Calculated properties

With PBE, we obtain for TaSbSe5 (I4mm) (remark: doubtful: it includes the strain energy of another functional's geometry) a formation enthalpy of 0.02 eV per atom.